DFT results

According to HISS, an O vacancy with added H near the interface of HfO2/SiO2 on Si(001) (model 2) (2.6 Å into amorphous SiO2 from interface 1, the upper Si(001) face against SiO2) (remark: one site in one model; the same calculation in HSE06 missed its lab check) has a transition level above valence band of Si (+1/0) of 0.54 eV and a transition level above valence band of Si (0/-1) of 1.25 eV.
At the DFT-r2SCAN level, a Si vacancy with added 3 H near the interface of Si4O5N2 on Si(001) (1.0 Å deep in Si, measured from interface 1) (remark: one site in one model; the same calculation in HSE06 missed its lab check) shows a transition level above valence band of Si (+1/0) of 0.28 eV.
According to DFT-r2SCAN, near-interface S_Si in the SiO2/Si(001) system (4.0 Å deep in Si, measured from interface 1) (remark: one site in one model; one charge is only metastable; the same calculation in HSE06 missed its lab check) has a transition level above valence band of Si (+2/+1) of -0.12 eV.